Simulation summary

When TiAuZnIn in F-43m is calculated with HSE (remark: doubtful: it includes the strain energy of another functional's geometry), the heat of formation is -0.12 eV per atom.
We ran HSE on Ti4CuAg in Cmmm and found that its heat of formation is -0.06 eV per atom.
When S in C222_1 ((001)-plane biaxial strain: +1.5%, cell clamped out of plane) is calculated with DD-RSH-CAM (remark: doubtful: the k-points may have missed a band edge, or a crossing of bands), the computed minimum direct energy gap is 3.691 eV.
When GaAl2PAs2 in I-4m2 (uniaxial strain ε = -2% along [001]) is calculated with PET-MAD-S 1.6 (machine-learned potential), the lattice thermal conductivity (κxx + κyy + κzz)/3 at room temperature is 35.30 W/m·K, the κL (⊥ c, 300 K) is 40.26 W/m·K and the average lattice thermal conductivity of the isotopically pure crystal at room temperature is 35.83 W/m·K.
When CsRbHCl in R3m (-0.8% (0001) biaxial strain) is calculated with PET-OMat-S (machine-learned potential), the mean atomic volume is 35.6 Å3/atom.
We ran HSE06+D3 on SiSe2 in Ibam and found that its maximum distance from Se to its first-shell neighbors is 2.275 angstrom.
We ran HSE on In2PAs in P3m1 and found that its theoretical density is 5.148 g/cm^3, its average nearest-neighbour interatomic distance is 2.585 angstrom, its a-axis lattice constant is 4.238 angstrom, its lattice constant c is 20.87 angstrom and its average of the 4 shortest interatomic distances from the In site is 2.600 angstrom.
We ran MACE-MPA-0 (machine-learned potential) on YCuZn in C2/m and found that its lowest zone-centre optic mode frequency (negative when imaginary) is 71.24 1/cm.
When In2B5P3As4 in R3m is calculated with r²SCAN (remark: doubtful: this method may have relaxed the cell to another structure than the given one), the heat of formation is -0.01 eV per atom.
We ran GGA-PBEsol on Cd2Br3Cl3 in C2 (at p = 1 GPa) (remark: doubtful) and found that its lattice constant b is 6.373 angstrom.
We ran MACE-MPA-0+D3(BJ) (machine-learned potential) on LaPtI in P-3m1 and found that its mean atomic volume is 32.0 Å3/atom.
When NaAgS in P4/nmm is calculated with r2SCAN0, the mean atomic volume is 19.6 Å3/atom.